Formula & Case & Method & Remark & ¹⁷O quadrupole coupling constant (C_Q) [MHz] \\
\hline
amorphous InGaZnO$_4$ quenched at 270 K/ps & O atom (bonded to 2 Ga and 2 Zn; 3.45 Å from the defect) at interstitial H (charge +1; as a hydroxyl; nearest metals In at 2.5 Å, Zn at 2.5 Å, Zn at 2.7 Å, Zn at 2.7 Å and In at 2.7 Å) & LAK on r²SCAN geometries & such values missed their lab check; a learned potential made the glass & 2.49 \\